DFT results

r2SCAN gives HfSb2 (C2/m) a density of 9.33 g/cm³, an energy above competing phases of 46 meV/atom, a cohesive energy of 4.24 eV/atom and a states at Fermi level of 0.58 per eV per atom. r2SCAN predicts that HfTa₅C₆ (C2/m) has a shear modulus of 227 GPa and a Young's modulus of 553 GPa. r2SCAN+rVV10 gives Cu₈Cd₄Sn₃RuTe₈Se₈ (Imm2) a volume of 26.2 Å³ per atom. r2SCAN predicts that the (010) surface of Sn2Nb2O7 (Cmc21) (atoms: as cut) has a semilocal ionisation energy of 4.94 eV and a semilocal electron affinity of 3.19 eV. r2SCAN gives HfTi₂AlN(010) surface (Cmcm) an adsorption energy of whole H2O in r2SCAN of -0.97 eV. r2SCAN+U predicts that γ-Fe₂WO₆ has a bulk modulus of 206 GPa. r2SCAN gives Y₃Al₄(001) surface (Immm) a surface energy of 0.96 J/m². r2SCAN+rVV10 gives hcp thulium (NM calculation) a formation energy of 0.00 eV per atom. r2SCAN predicts that H in an interstitial position in Ho₄Ni₁₀Al₂₁ (C2/m) (remark: 4f moments left out) has a binding energy of one added H atom of 0.03 eV, a volume that one added H atom takes up of 2.0 Å³ and a change of the cell's net moment with one H atom added of 0.00 μB. r2SCAN+rVV10 predicts that magnesium selenate (MgSeO₄) (Cmcm) has a magnetic moment of 0.00 μB per atom. r2SCAN gives Zr₂CoNi (Amm2) a density of 7.60 g/cm³, an energy above competing phases of 47 meV/atom, a cohesive energy of 5.53 eV/atom and a states at Fermi level of 0.80 per eV per atom. HSE06 predicts that Mg₂SeS (P3m1) has a computed band gap of 3.90 eV.